Task: estimate the PBEsol result for a (11-20)-oriented film of RuAgCu2 (roughly 8 Å in thickness, outermost Ag sites occupied by Pt).
Answer: mean distance to the nearest neighbour 2.464 Å, height between the outermost atoms 6.819 Å and distance from a replaced site to the nearest atom of the rest of the film 2.533 Å

Task: estimate the PBEsol result for Sr_La (site 2 of 2) in tetragonal La5GaTe8 in #82 (1 out of 10).
Answer: theoretical widest gap near the Fermi level 0.672 eV and theoretical gap between filled and empty levels 0.000 eV

Q: What does r2SCAN+D3(BJ) give for a neutral Te vacancy (next to 1 Bi and 2 Sb) in Bi3SbS2Te4 in P1 (30-atom cell)?
A: The mean outward shift of the defect site's first shell of neighbours is -0.242 Å and the largest shift of a host atom is 0.764 Å.

Q: What does r2SCAN+D3(BJ) give for a tetragonal V2Pd(100) slab in #129 (film 7.4 angstroms in thickness) (remark: doubtful: it includes the strain energy of another functional's geometry)?
A: The surface energy is 2.8 J/m².

Task: estimate the r2SCAN result for a 2D slab of rhombohedral ThOHCl in #166 (2-layer slab).
Answer: ionization potential 8.1 eV

Task: estimate the AM05 result for orthorhombic PdCrO4 in #65.
Answer: theoretical band gap 0.0 eV

Q: What does DD-RSH-CAM give for a neutral H interstitial in BaRhO6I in P312 (27-atom cell) (remark: doubtful)?
A: The theoretical widest gap near the Fermi level is 2.687 eV.

Task: estimate the HSEsol result for a 2D slab of monoclinic MnTe2S6 in #12 (2-layer slab).
Answer: net moment 0.3 μB per atom

Task: estimate the PBEsol result for rhombohedral YRhAl4Ge2 in #166.
Answer: volume 19 Å³ per atom

Q: What does PBEsol+SOC give for a (0001)-oriented film of cobalt sesquiselenide (roughly 10 angstroms thick) (remark: doubtful: the cells may differ in a second way, such as a distortion that only some of them made, so their differences needn't come from the stated change)?
A: The work function is 4.8 eV.

Q: What does r2SCAN give for B5P2AsBiSb in P1?
A: The mean electron mass is 0.28 electron masses.

Q: What does PBEsol give for Zn_Ag (site 3 of 6) in trigonal Ag2Cu in #156 (1 out of 24)?
A: The substitution energy is -0.3 eV.

Q: What does PBEsol give for neutral V_Cd in tetragonal cadmium(II) oxide in #87 (Cd-rich case, periodic cell with 24 atoms)?
A: The defect formation energy is 4.6 eV.

Task: estimate the MACE-MPA-0 (machine-learned potential) result for Hf_La in rhombohedral La2Ru3Ni in #166 (1 out of 8).
Answer: substitution energy -0.1 eV

Task: estimate the rev-vdW-DF2 result for a neutral Ge vacancy (site 4 of 4) in Ba3Ir4Ge16 in Fmmm (46-atom cell, from the pure elements) (remark: doubtful: it includes the strain energy of another functional's geometry).
Answer: defect formation energy 1.4 eV

Task: estimate the rVV10 result for W_Nb in 2H-niobium(IV) selenide in #194 (1 out of 8).
Answer: substitution energy 1.1 eV

Task: estimate the r2SCAN result for Au substituting for Cu in Ir7Cu in Fm-3m (1 in 4).
Answer: substitution energy 1.2 eV

Task: estimate the PBEsol+D3 result for MgZnIn2Si2N6 in P1 (remark: doubtful: it includes the strain energy of another functional's geometry).
Answer: energy of mixing from ZnInSiN3 and MgInSiN3 in the Cc structure 0.838 meV/atom

Q: What does HSE06 give for neutral V_As (site 1 of 2) in hexagonal In3PAs2 in #186 (36-atom cell, chemical potentials of the pure elements) (remark: doubtful: it includes the strain energy of another functional's geometry)?
A: The defect formation energy is 3.1 eV.

Q: What does PBEsol give for neutral Nb_i in monoclinic NbSeBr3 in #13 (40-atom cell, chemical potentials of the pure elements) (remark: doubtful: it includes the strain energy of another functional's geometry)?
A: The defect formation energy is 0.7 eV.

Task: estimate the PBEsol result for Sb_P (site 2 of 3) in tetragonal Ga4BP5 in #119 (1 out of 25).
Answer: substitution energy 0.8 eV

Task: estimate the HSE06 result for a monoclinic CaTl2I4(100) slab in #12 (film 6.5 angstroms in thickness).
Answer: theoretical smallest direct gap 3.516 eV

Q: What does HSE06 give for neutral H_i in rhombohedral SrRhF6 in #166 (24 atoms per supercell)?
A: The density of states within about 0.4 eV of the Fermi level is 0.018 states/eV per atom, the net spin moment of the cell is 2 μB and the largest spin moment on one atom is 0.680 μB.

Q: What does r2SCAN give for tetragonal IrNi3 in #123?
A: The lattice constant a is 2.589 Å and the lattice constant c is 6.967 Å.

Q: What does r2SCAN give for a tetragonal ZnIn2SnSb4(100) slab in #121 (film 6.4 angstroms in thickness)?
A: The electron affinity is 4.7 eV.

Task: estimate the evGW@r2SCAN result for orthorhombic GaAl2PSb2 in #44.
Answer: theoretical band gap 1.4 eV

Q: What does HSE06+D3(BJ) give for a sheet of Bi2Sb4S4Te5 in Cm (1 layer)?
A: The theoretical band gap is 0.9 eV.

Q: What does r2SCAN0+SOC give for In4GaP3Sb2 in F222?
A: The theoretical widest gap near the Fermi level is 1.283 eV and the theoretical gap between filled and empty levels is 1.283 eV.

Q: What does r2SCAN give for orthorhombic Na2HgBr4 in #65?
A: The lattice constant a is 8.426 Å, the lattice constant b is 11.87 Å and the lattice constant c is 4.142 Å.

Task: estimate the PBEsol+D3 result for Hg substituting for Al (site 4 of 4) in Ga2Al4P3As3 in P3m1 (1 in 16) (remark: doubtful: the moment doesn't fit the electron count, so bands are partly filled on this k-mesh).
Answer: theoretical widest gap near the Fermi level 1.082 eV and theoretical gap between filled and empty levels 0.000 eV

Q: What does PBEsol give for a tetragonal Ti2CuH2(100) slab in #139 (film 4.7 angstroms in thickness)?
A: The surface energy is 2.1 J/m².

Q: What does PBEsol give for a (11-20)-oriented film of Pd2AsTe (roughly 8 Å in thickness, outermost Te sites occupied by S)?
A: The theoretical band gap is 0.0 eV.